First-principles data

We ran r2SCAN+rVV10 on a Sr-for-Mo substitution in hexagonal MoTe₂ and found that its distance from the Sr atom to its nearest neighbour, Te (charge -2) is 3.00 Å and its displacement of the Sr atom from the lattice site (charge -2) is 0.05 Å.